* CsBaAs (P4/nmm): r2SCAN meta-GGA ρ 4.168 g/cm^3, ⟨dNN⟩ 3.379 Å, unit-cell edge length a 5.732 Å, lattice parameter c 8.371 Å, ⟨dNN⟩ (Ba site, 4-fold coordination) 3.288 Å
* Ag2SO2 (#43): r2SCAN meta-GGA ρ 6.291 g/cm^3, ⟨dNN⟩ 2.083 Å, unit-cell edge length a 10.78 Å, unit-cell edge length b 12.85 Å, lattice parameter c 4.264 Å, average distance d_avg from O to the 2 nearest atoms 2.071 Å
* TaSi3Ge4 (#6): r2SCAN meta-GGA ρ 5.093 g/cm^3, ⟨dNN⟩ 2.421 Å, unit-cell edge length a 5.793 Å, unit-cell edge length b 3.911 Å, lattice parameter c 7.997 Å, β (conventional cell) 90.00 deg
* KLu2NbO6 (#12): r2SCAN meta-GGA ρ 7.156 g/cm^3, ⟨dNN⟩ 2.066 Å, unit-cell edge length a 12.13 Å, unit-cell edge length b 5.489 Å, lattice parameter c 8.372 Å, β (conventional cell) 105.7 deg
* Gd2Ni2Si5Ge (Amm2): DFT (PBEsol) ρ 6.734 g/cm^3, ⟨dNN⟩ 2.408 Å, unit-cell edge length a 5.828 Å, unit-cell edge length b 5.828 Å, lattice parameter c 9.364 Å, ⟨dNN⟩ (Ni site, 5-fold coordination) 2.265 Å
* Sn3InN (#221): r2SCAN meta-GGA ρ 7.239 g/cm^3, ⟨dNN⟩ 2.604 Å, unit-cell edge length a 4.809 Å, ⟨dNN⟩ (Sn site, 2-fold coordination) 2.405 Å
* BaCdGa2Al (#119): r2SCAN meta-GGA ρ 5.838 g/cm^3, ⟨dNN⟩ 2.843 Å, unit-cell edge length a 4.555 Å, lattice parameter c 11.41 Å, ⟨dNN⟩ (Cd site, 4-fold coordination) 2.751 Å
* TiHfO4 (#88): HSE06 hybrid DFT ρ 7.595 g/cm^3, ⟨dNN⟩ 1.886 Å, unit-cell edge length a 4.937 Å, ⟨dNN⟩ (Hf site, 4-fold coordination) 2.134 Å; vs measured: TiHfO4 (Pbcn): density 7.21 g/cm³
* Rb2ZnBr4 (I4/mmm): HSE06 hybrid DFT ρ 3.830 g/cm^3, ⟨dNN⟩ 2.861 Å, unit-cell edge length a 5.369 Å, lattice parameter c 16.72 Å, Br-site bond distance averaged over the first neighbor shell 2.643 Å
* KCuS (P-6m2): r2SCAN meta-GGA ρ 3.464 g/cm^3, ⟨dNN⟩ 2.623 Å, unit-cell edge length a 3.956 Å, lattice parameter c 4.765 Å, ⟨dNN⟩ (K site, 12-fold coordination) 3.300 Å
* trigonal Se (#152): r2SCAN+D3(BJ) ρ 4.855 g/cm^3; vs measured: density 4.81 g/cm³ (hexagonal chains, 298 K)
* MgZnGe2As4 (Pc): HSE06 hybrid DFT ρ 4.662 g/cm^3, ⟨dNN⟩ 2.454 Å, unit-cell edge length a 6.669 Å, unit-cell edge length b 6.977 Å, lattice parameter c 10.55 Å, β (conventional cell) 129.1 deg
* TaRhPtMn (#119): DFT (PBEsol) ρ 15.43 g/cm^3, ⟨dNN⟩ 2.725 Å, unit-cell edge length a 3.870 Å, lattice parameter c 7.674 Å, ⟨dNN⟩ (Pt site, 12-fold coordination) 2.729 Å
* CaLaAsTe (R3m): r2SCAN meta-GGA ρ 5.074 g/cm^3, ⟨dNN⟩ 3.077 Å, unit-cell edge length a 4.447 Å, lattice parameter c 21.87 Å, ⟨dNN⟩ (Te site, 6-fold coordination) 3.267 Å
* La3YGePTe2 (#6): r2SCAN meta-GGA ρ 5.856 g/cm^3, ⟨dNN⟩ 3.035 Å, unit-cell edge length a 7.577 Å, unit-cell edge length b 4.388 Å, lattice parameter c 7.790 Å, β (conventional cell) 108.8 deg
* SrNiSnN (P4/nmm): r2SCAN meta-GGA ρ 6.291 g/cm^3, ⟨dNN⟩ 2.289 Å, unit-cell edge length a 3.839 Å, lattice parameter c 9.994 Å, Sn-site bond distance averaged over the first neighbor shell 2.043 Å